* O vacancy close to the Si(001)/SiO2 interface, at a depth of 1.1 Å in amorphous SiO2 from interface 1: HISS (remark: one site in one model; shallow levels aren't counted) charge state of lowest formation energy over the whole Si band gap 0.00 e
* zinc-blende boron phosphide (F-43m), chlorine in an interstitial position, +1 charge state, 1 × 10²⁰ defects per cm³, excluding phonon scattering by free carriers: PBEsol (partly with r2SCAN force constants) + T-matrix and Boltzmann transport (remark: the same calculation in r2SCAN missed its lab check on dopants that give free carriers; from a small supercell, whose images affect the defect strongly) κph at T = 200 K 303 W m-1 K-1, κph at T = 400 K 147 W m-1 K-1, κph at T = 600 K 105 W m-1 K-1
* amorphous ternary oxide containing gallium and zinc in a mole ratio of 1 to 1, Ga atom (neighbours O at 1.84, 1.84 and 1.86 Å; H at 1.61 Å; nearest metal Zn at 2.85 Å; 1.52 Å from the defect) at an O vacancy holding one H (charge +1; as H on metal; the missing O was bonded to 2 Ga and 1 Zn; nearest metals Ga at 1.5 Å, Ga at 2.1 Å, Zn at 2.3 Å, Ga at 3.3 Å and Ga at 3.4 Å): r2SCAN (remark: not checked against measurements; a learned potential made the glass; without the cell's charged background, about 0.2 eV higher per unit of positive charge; with the core hole its sign may differ) initial-state chemical shift of the Ga 1s binding energy from its mean in the defect-free film 0.27 eV, Ga 1s binding energy shift without final-state effects, relative to the same atom in the absence of the defect 0.62 eV
* cubic gallium(III) arsenide (GaAs) (F-43m), Ge_As at the As core of the perfect 60° dislocation, Burgers vector 1/2⟨110⟩, line along ⟨110⟩, glide plane (111), core structure: glide set, with a 5/7 ring and a single period, one defect per 16.0 Å of line: r2SCAN (remark: not checked against measurements; includes the potential of a charged line, which depends on the cell) charge transition level ε(+1/-1) at the dislocation core, relative to the bulk VBM 0.68 eV
* bare monoclinic HfO2(001), N atom (in H7NSi3; bonded to 3 Si) of reacted trisilylamine (split into H8NSi3 (on Hf and O) and H (on Hf)), coverage 0.95 per nm²: r2SCAN+rVV10 (remark: the surface is metastable, as it has a lower form; other products may be lower) shortest N-Si bond distance 1.70 angstrom, maximum N–Si bond length 1.77 angstrom, vertical offset Δz from the highest non-H atom of the pre-adsorption surface 1.9 angstrom
* reaction Cu(P(CH3)3)(acac)* → Cu(acac)* + P(CH3)3* on Al-terminated θ-CuAl2(001) precovered with 2.7 CH3CH(CH2)CH3 per nm², 1.83 nm² cell, acac: acetylacetonate: rev-vdW-DF2 (remark: the saddle has no imaginary mode on a rigid slab; the surface itself rearranges; the search may have missed a lower arrangement of the layer; further bonds break past the saddle) Cu-P bond length in the transition state (breaking bond) 2.87 angstrom, total net Bader charge of the adsorbed species in the TS geometry -3.15 e, E_ZPE(TS) − E_ZPE(IS) 0.00 eV
* SiH3–Cl bond-breaking step SiH3Cl* → SiH3* + Cl* on Si-terminated t-WSi2(112) with 4.0 N(CH3)2 nm⁻² preadsorbed, supercell area of 1.24 nm²: harmonic transition-state theory on r2SCAN+rVV10//rev-vdW-DF2 (remark: the same calculation in rev-vdW-DF2 missed its lab check on clean surfaces' barriers; the barrier may be too high, as the path starts above the reactants' lowest state) log10 of the forward rate constant in s⁻¹ at 200 °C -3.6, log10 of the forward rate constant in s⁻¹ at 300 °C -1.0, log10 of the forward rate constant in s⁻¹ at 400 °C 0.8, base-10 logarithm of the per-site reverse rate constant in s⁻¹ at 300 °C and unit coverages -7.5, log10 of the reactive sticking coefficient at 300 °C, neglecting site blocking by the layer -13.7
* Ge(111), with one H on each top Ge atom, etch step I(g) → I (on its neighbour Ge), with the surface's Ge-Ge (the named bond) parted, which frees GeI3 (the first reaction of I• near the Ge-Ge back bond of (*Ge)GeI3), 1.25 nm² cell: HSE06-D3(BJ)//r2SCAN+rVV10 with a ωB97M-V cluster correction (remark: r2SCAN+rVV10 missed its lab check on barriers; a barrierless path may exist; a lower path may exist; another bond may react more easily; semilocal DFT tends to lower or remove radicals' barriers; without the halogen atom's spin-orbit coupling) ETS − E_separated reactants 0.55 eV